Computed values

## amorphous Al2O3, Tl on Al's site, mean over sites
HSE06 results
remark: this method failed its lab check; a learned potential made the glass
charge-state transition level (0/-1) referenced to the VBM: 3.33 eV
charge-state transition level (0/-1) under the CBM: 2.13 eV
charge-state transition level (-1/-2) referenced to the VBM: 2.51 eV
charge-state transition level (-1/-2) under the CBM: 2.95 eV
charge-state transition level (0/-2) referenced to the VBM: 2.92 eV
charge-state transition level (0/-2) under the CBM: 2.54 eV